DFT results

Compound; Space group; Theory; Result
monoclinic sodium thallium manganese bromide NaTlMnBr4; P2_1/m; r²SCAN+U+rVV10; VB1–VB2 splitting in the spin channel of the VBM 0.04 eV
orthorhombic lanthanum gold aluminum telluride La2AuAlTe5; Cmc2_1; r²SCAN+rVV10; calculated band gap 0.66 eV
tetragonal Hf-Ni-Ir compound Hf5Ni2Ir; I4/mcm; DFT-r2SCAN; "ε_2 at 3 eV excluding the intraband (Drude) term 16; ε_2 at 5 eV excluding the intraband (Drude) term 9.6"
cubic Y-Ni-Au compound Y12Ni6Au; Im-3; DFT-r2SCAN; volume per atom 23.6 Å3/atom